DFT results

free-standing (101)-oriented film of polar orthorhombic HfO2 (Pmn21, 4 cation layers thick), indexed with a = 3.4 Å, b = 5.1 Å, c = 3.8 Å, no adsorbates, positive and negative faces defined by the polarization of the unrelaxed slab
functional: PBEsol on r2SCAN+rVV10 geometries
remark: not checked against measurements; the film left that phase as it relaxed, and what it became depends on the search
surface excess energy per unit area relative to the parent crystal, averaged over both sides: 1.385 J/m2
E − E(bulk monoclinic P21/c): 680.0 meV per cation
vacuum level difference between the polar faces (positive minus negative): 0.00 eV

a free-standing (112) film of 8 cation layers cut from tetragonal (P42/nmc) Hf0.5Zr0.5O2, indexed on a 3.6 × 3.6 × 5.2 Å cell, Hf and Zr in alternate planes, 1×2 cell, bare
functional: one-shot HSE06 on r2SCAN+rVV10 orbitals and geometries
remark: not checked against measurements; the film left that phase as it relaxed, and what it became depends on the search
surface excess energy per unit area relative to the parent crystal, averaged over both sides: 1.390 J/m2
E − E(bulk monoclinic P21/c): 523.5 meV per cation